Calculated properties

When the (010) YMoO3 surface [Pnma, #62] is calculated with DFT-r2SCAN (remark: may be polar), the surface energy is 1.77 J/m².
We ran r²SCAN+rVV10 on the (11-1) Ti(NO3)4 surface [P21/c, #14] and found that its surface energy is 0.14 J/m².
When the (1-12) 6-MnP4 surface (spin polarization neglected) is calculated with DFT-r2SCAN (remark: perhaps lowered by a distortion), the surface energy is 1.11 J/m².
When the (121) BeZnSn2As4 surface [I-4, #82] is calculated with r²SCAN+rVV10, the surface energy is 0.92 J/m².
When the (041) TbPdGa2 surface [Cmcm, #63] is calculated with DFT-r2SCAN, the surface energy is 1.35 J/m².
When the (10-1) Ta4Nb4Ru surface [C2/m, #12] is calculated with DFT-r2SCAN, the surface energy is 2.69 J/m².
When the (01-12) α-Fe2O3 surface [R-3c, #167] is calculated with r²SCAN+U, the surface energy is 1.32 J/m². In experiments on Fe2O3 (R-3c), the mean surface energy is 1.357 J/m².
When the (211) LiZnN surface [F-43m, #216] is calculated with DFT-r2SCAN, the surface energy is 1.41 J/m².
We ran DFT-r2SCAN on the (301) orthorhombic TbMnO3 surface (remark: may be polar) and found that its surface energy is 1.34 J/m².
When the (100) Bi3MnNb12O36 surface [P1, #1] is calculated with DFT-r2SCAN (remark: perhaps lowered by a distortion), the surface energy is 0.80 J/m².
We ran DFT-PBEsol on the (110) orthorhombic perovskite CaVO3 surface and found that its surface energy is 1.26 J/m².
When the (001) surface of Zr4ZnSi [P4/mcc] is calculated with DFT-r2SCAN, the surface energy is 1.86 J/m².